| Formula | Symmetry | Functional | Result |
|---|---|---|---|
| U3ZrC4 | P2/c | r2SCAN | EFG V<sub>zz</sub> (Zr) 1.85 ×10²¹ V/m²; EFG asymmetry (Zr) 0.07; Zr quadrupolar coupling constant C<sub>Q</sub> (absolute value) 7.86 MHz; highest zero-field quadrupole resonance frequency of the Zr nuclei 2.36 MHz |
| In<sub>5</sub>Pd<sub>6</sub>Ni | Immm | r2SCAN | EFG V<sub>zz</sub> (Ni) -3.81 ×10²¹ V/m²; EFG asymmetry (Ni) 0.58; Ni quadrupolar coupling constant C<sub>Q</sub> (absolute value) 14.9 MHz; highest zero-field quadrupole resonance frequency of the Ni nuclei 7.88 MHz |
| InMg<sub>2</sub>CuS<sub>4</sub> | I-42m | r2SCAN | EFG V<sub>zz</sub> (Cu) 0.86 ×10²¹ V/m²; EFG asymmetry (Cu) 0.00; Cu quadrupolar coupling constant C<sub>Q</sub> (absolute value) 4.58 MHz; highest zero-field quadrupole resonance frequency of the Cu nuclei 2.29 MHz; EFG V<sub>zz</sub> (Mg) -0.088 ×10²¹ V/m²; EFG asymmetry (Mg) 0.00 |
| SnSrN | P4/nmm | r2SCAN | EFG V<sub>zz</sub> (Sr) 1.82 ×10²¹ V/m²; EFG asymmetry (Sr) 0.00; Sr quadrupolar coupling constant C<sub>Q</sub> (absolute value) 13.4 MHz; highest zero-field quadrupole resonance frequency of the Sr nuclei 2.24 MHz; EFG V<sub>zz</sub> (Sn) -19.0 ×10²¹ V/m²; EFG asymmetry (Sn) 0.00 |
| Zn<sub>4</sub>Au<sub>8</sub>La | I4/mmm | r2SCAN | EFG V<sub>zz</sub> (La) 2.51 ×10²¹ V/m²; EFG asymmetry (La) 0.00; La quadrupolar coupling constant C<sub>Q</sub> (absolute value) 12.5 MHz; highest zero-field quadrupole resonance frequency of the La nuclei 2.68 MHz; EFG V<sub>zz</sub> (Zn) 2.21 ×10²¹ V/m²; EFG asymmetry (Zn) 0.91 |
| UPaCoS<sub>4</sub> | P-1 | r2SCAN | EFG V<sub>zz</sub> (Co) -2.84 ×10²¹ V/m²; EFG asymmetry (Co) 0.81; Co quadrupolar coupling constant C<sub>Q</sub> (absolute value) 28.8 MHz; highest zero-field quadrupole resonance frequency of the Co nuclei 5.74 MHz |
| OsPr<sub>2</sub>NaO<sub>6</sub> | P2<sub>1</sub>/c | r2SCAN | EFG V<sub>zz</sub> (Na) 0.56 ×10²¹ V/m²; EFG asymmetry (Na) 0.75; Na quadrupolar coupling constant C<sub>Q</sub> (absolute value) 1.41 MHz; highest zero-field quadrupole resonance frequency of the Na nuclei 0.768 MHz |
| Al<sub>3</sub>Mo<sub>4</sub>Y<sub>2</sub>C<sub>3</sub> | C2/c | r2SCAN | EFG V<sub>zz</sub> (Y) -2.70 ×10²¹ V/m²; EFG asymmetry (Y) 0.81 |
| MoMnTeO<sub>6</sub> | P2<sub>1</sub>2<sub>1</sub>2 | r2SCAN+U+rVV10 | EFG V<sub>zz</sub> (Mn) -1.75 ×10²¹ V/m²; EFG asymmetry (Mn) 0.03; Mn quadrupolar coupling constant C<sub>Q</sub> (absolute value) 14.0 MHz; highest zero-field quadrupole resonance frequency of the Mn nuclei 4.20 MHz; EFG V<sub>zz</sub> (Mo) -8.90 ×10²¹ V/m²; EFG asymmetry (Mo) 0.70 |
| RuSc<sub>2</sub>Y | P4/mmm | r2SCAN | EFG V<sub>zz</sub> (Ru) 6.99 ×10²¹ V/m²; EFG asymmetry (Ru) 0.00; Ru quadrupolar coupling constant C<sub>Q</sub> (absolute value) 77.8 MHz; highest zero-field quadrupole resonance frequency of the Ru nuclei 23.3 MHz |
| GaBa<sub>12</sub>Si<sub>3</sub>S<sub>20</sub> | Pm | r2SCAN+rVV10 | EFG V<sub>zz</sub> (Ga) -3.53 ×10²¹ V/m²; EFG asymmetry (Ga) 0.70; Ga quadrupolar coupling constant C<sub>Q</sub> (absolute value) 14.6 MHz; highest zero-field quadrupole resonance frequency of the Ga nuclei 7.87 MHz |
| V<sub>3</sub>SiC | Cmcm | r2SCAN | EFG V<sub>zz</sub> (Si) -1.73 ×10²¹ V/m²; EFG asymmetry (Si) 0.86; EFG V<sub>zz</sub> (C) -0.52 ×10²¹ V/m²; EFG asymmetry (C) 0.04 |
| NaKCs<sub>2</sub>Se<sub>2</sub> | Ibam | r2SCAN+rVV10 | EFG V<sub>zz</sub> (Cs) 4.55 ×10²¹ V/m²; EFG asymmetry (Cs) 0.41; Cs quadrupolar coupling constant C<sub>Q</sub> (absolute value) 0.378 MHz; highest zero-field quadrupole resonance frequency of the Cs nuclei 0.080 MHz; EFG V<sub>zz</sub> (K) -1.46 ×10²¹ V/m²; EFG asymmetry (K) 0.06 |
| PBr<sub>3</sub> | Pnma | r2SCAN+rVV10 | EFG V<sub>zz</sub> (P) -9.12 ×10²¹ V/m²; EFG asymmetry (P) 0.00 |
| Y4CuTe3 | Cmmm | r2SCAN+rVV10 | EFG V<sub>zz</sub> (Cu) 3.99 ×10²¹ V/m²; EFG asymmetry (Cu) 0.52; Cu quadrupolar coupling constant C<sub>Q</sub> (absolute value) 21.2 MHz; highest zero-field quadrupole resonance frequency of the Cu nuclei 11.1 MHz |
| PuCdCsS<sub>3</sub> | Cmcm | r2SCAN+rVV10 | EFG V<sub>zz</sub> (Cs) 5.18 ×10²¹ V/m²; EFG asymmetry (Cs) 0.21; Cs quadrupolar coupling constant C<sub>Q</sub> (absolute value) 0.429 MHz; highest zero-field quadrupole resonance frequency of the Cs nuclei 0.092 MHz; EFG V<sub>zz</sub> (Cd) -8.87 ×10²¹ V/m²; EFG asymmetry (Cd) 0.15 |
| Pd<sub>8</sub>GeSb<sub>2</sub> | C2/m | r2SCAN | EFG V<sub>zz</sub> (Ge) -5.87 ×10²¹ V/m²; EFG asymmetry (Ge) 0.36; Ge quadrupolar coupling constant C<sub>Q</sub> (absolute value) 27.8 MHz; highest zero-field quadrupole resonance frequency of the Ge nuclei 4.59 MHz; EFG V<sub>zz</sub> (Sb) 3.61 ×10²¹ V/m²; EFG asymmetry (Sb) 0.44 |
| PtSe<sub>2</sub> | Pbca | r2SCAN+rVV10 | EFG V<sub>zz</sub> (Se) 34.6 ×10²¹ V/m²; EFG asymmetry (Se) 0.67 |
| ZnGdSbO | P4/nmm | r2SCAN | EFG V<sub>zz</sub> (Gd) 18.6 ×10²¹ V/m²; EFG asymmetry (Gd) 0.00; Gd quadrupolar coupling constant C<sub>Q</sub> (absolute value) 570 MHz; highest zero-field quadrupole resonance frequency of the Gd nuclei 285 MHz; EFG V<sub>zz</sub> (Zn) -0.85 ×10²¹ V/m²; EFG asymmetry (Zn) 0.00 |
| BeCd<sub>3</sub>Te<sub>4</sub> | P-43m | r2SCAN+rVV10 | EFG V<sub>zz</sub> (Cd) 5.15 ×10²¹ V/m²; EFG asymmetry (Cd) 0.00; EFG V<sub>zz</sub> (Be) 0.00 ×10²¹ V/m²; EFG V<sub>zz</sub> (Te) 5.06 ×10²¹ V/m²; EFG asymmetry (Te) 0.00 |
| CrFe<sub>4</sub>LaSr<sub>4</sub>O<sub>15</sub> | Cm | r2SCAN+U | EFG V<sub>zz</sub> (La) -2.40 ×10²¹ V/m²; EFG asymmetry (La) 0.31; La quadrupolar coupling constant C<sub>Q</sub> (absolute value) 12.0 MHz; highest zero-field quadrupole resonance frequency of the La nuclei 2.54 MHz; EFG V<sub>zz</sub> (Cr) 14.6 ×10²¹ V/m²; EFG asymmetry (Cr) 0.03 |
| InZnAg<sub>6</sub> | P4/mmm | r2SCAN | EFG V<sub>zz</sub> (Zn) -1.19 ×10²¹ V/m²; EFG asymmetry (Zn) 0.00; Zn quadrupolar coupling constant C<sub>Q</sub> (absolute value) 3.52 MHz; highest zero-field quadrupole resonance frequency of the Zn nuclei 1.06 MHz; EFG V<sub>zz</sub> (In) 2.98 ×10²¹ V/m²; EFG asymmetry (In) 0.00 |
| Bi<sub>3</sub>La<sub>4</sub>Sr<sub>2</sub>N<sub>2</sub> | I4/mmm | r2SCAN+rVV10 | EFG V<sub>zz</sub> (Sr) -7.35 ×10²¹ V/m²; EFG asymmetry (Sr) 0.00; Sr quadrupolar coupling constant C<sub>Q</sub> (absolute value) 54.2 MHz; highest zero-field quadrupole resonance frequency of the Sr nuclei 9.03 MHz; EFG V<sub>zz</sub> (La) -26.5 ×10²¹ V/m²; EFG asymmetry (La) 0.37 |
| CuPd<sub>5</sub>Ca<sub>6</sub> | Immm | r2SCAN | EFG V<sub>zz</sub> (Cu) 0.50 ×10²¹ V/m²; EFG asymmetry (Cu) 0.03; Cu quadrupolar coupling constant C<sub>Q</sub> (absolute value) 2.66 MHz; highest zero-field quadrupole resonance frequency of the Cu nuclei 1.33 MHz |